{"compound": "amorphous In-Ga-Zn-O (In:Ga:Zn = 2:1:1)", "system": "In atom (bonded to 6 O at 2.10 to 2.40 Å), no defects, quench #4", "method": "HSE06 on r2SCAN geometries", "remark": "such values missed their lab check, which had only other elements; a learned potential made the glass", "quadrupole coupling C_Q of ¹¹⁵In [MHz]": -90}
{"compound": "wurtzite AlN with La on 8.33% of the cation sites", "system": "(0001) film at -1% biaxial strain, one quasi-random Al44La4N48 cell", "method": "r2SCAN", "remark": "not checked against measurements", "static permittivity perpendicular to c (at fixed strain)": 9.30, "static permittivity along c (at fixed strain)": 11.18}
{"compound": "oxidative reaction of CH3C(O)OOH with the Si–Si linkage of the silicon model cluster Si(SiH3)2(OH)–SiH3 in aqueous medium", "system": "reactants plus 3 explicit H2O, etchant conc. 1 M, multistep oxidative route", "method": "PBE0-D3(BJ)/SMD//B3LYP-D4", "remark": "this method missed its lab check", "Gibbs energy of the reactant complex relative to the separated reactants (25 °C) [kJ/mol]": 19.0, "Gibbs energy of the first transition state relative to the separated reactants (Si-O forms, 25 °C) [kJ/mol]": 85.9, "Gibbs energy of the intermediate relative to the separated reactants (adduct, 25 °C) [kJ/mol]": 75.9, "Gibbs energy of the second transition state relative to the separated reactants (Si-O forms, Si-Si breaks and O-O breaks, 25 °C) [kJ/mol]": 79.6, "Gibbs energy of the product complex relative to the separated reactants (25 °C) [kJ/mol]": -483.3}
{"compound": "SiF2 adsorbate on the (101) surface of α-cristobalite SiO2 bearing 2.4 Me3SiO– and 2.4 OH groups per nm²", "system": "coverage 0.61 per nm², reacted: SiCH3F2 (with CH3 from the surface, on Si)", "method": "RPBE-D3//r2SCAN+rVV10", "remark": "not checked against measurements; one of several forms of this termination; other products may be lower", "reactive adsorption energy from the gas (negative if exothermic) [eV]": -1.42}
{"compound": "graphite(0001)", "system": "one impact of a neutral 5 eV Ar atom, incident at 60° from the normal, on a line that passes 1.80 Å from C at the top and 0.95 Å from C at the top, slab at 0 K", "method": "r2SCAN molecular dynamics", "remark": "not checked against measurements; one trajectory, not a mean", "exit angle of the reflected Ar (from the normal) [degrees]": 67, "scattering angle of the reflected Ar (from its incident direction) [degrees]": 53}
{"compound": "W2C", "space_group": "P-31m, #162", "system": "substitutional Ag impurity at the C site, lowest-energy inequivalent site", "method": "RPBE on r2SCAN geometries", "remark": "not checked against measurements", "solution energy (against bulk Ag and diamond) [eV]": 6.29}
{"compound": "amorphous In-Zn oxide (In:Zn = 1:3)", "system": "O atom (bonded to 2 In and 2 Zn; 3.10 Å from the defect) at an O vacancy holding one H (charge -1; as H on metal; the missing O was bonded to 1 In and 3 Zn; nearest metals Zn at 2.0 Å, Zn at 2.1 Å, Zn at 2.4 Å, In at 2.5 Å and Zn at 3.1 Å)", "method": "r2SCAN", "remark": "such values missed their lab check; a learned potential made the glass; it may ionize in a larger cell; metals trap two of the electrons, and in HSE06 such forms are almost never as stable as charge +1; includes a lasting rearrangement of the glass", "quadrupole coupling C_Q of ¹⁷O [MHz]": 3.16, "field-gradient asymmetry η": 0.64}
{"compound": "amorphous Si3N4 with surface densities of 4.3 NH2 and 4.3 NH per nm²", "system": "reaction NH2* + triazole → C2H2N3* + NH3 (triazole = 1,2,4-triazole), simulation cell cross-section 1.16 nm²", "method": "ωB97M-V//r2SCAN+rVV10", "remark": "not checked against measurements; its edge-sharing tetrahedra may be unusually reactive; one patch of a glass that a learned potential made; the slab has a lower form", "reaction energy (from the separated reactants to the adsorbed products) [eV]": -0.81, "reaction energy (from the separated reactants to the separated products) [eV]": -0.33, "desorption energy of the gaseous product [eV]": 0.48}